DFT results

1. bare Ru(0001) versus amorphous HfO2 with 6.7 OH per nm², initial uptake of tetrakis(dimethylamido)hafnium after the inhibitor 3-hexyne (100 Pa; a layer with a one-molecule gap in each cell wherever it stays), precursor at 10 Pa: transition-state theory on rev-vdW-DF2//r²SCAN+rVV10 (no better than guessing on published processes) (remark: this method missed its lab check on sticking probabilities; first steps on ideal surfaces, not a film's selectivity; one patch of a glass that a learned potential made; this approach missed its lab check on selectivity; uptake on Ru(0001) is rough) log10 of the relative uptake rate on Ru(0001) versus HfO2 at 150 °C -14.9, log10 of the relative uptake rate on Ru(0001) versus HfO2 at 250 °C -14.1, log10 of the relative uptake rate on Ru(0001) versus HfO2 at 350 °C -13.3